Calculated properties

gaseous La(vinyl)3 (name: trivinyllanthanum) was studied in ωB97M-V//ωB97X-D3(BJ), where its La 5d component of the MO hosting the attached electron after geometry relaxation of the anion equals 34 %, its La 6s component of the MO hosting the attached electron after geometry relaxation of the anion equals 34 %, its C 2p component of the MO hosting the attached electron after geometry relaxation of the anion equals 5 %, its fraction of the relaxed anion's excess-electron orbital outside the occupied free-atom shells equals 24 % and its rms radius of the added electron's orbital at the anion equilibrium geometry equals 3.0 Å.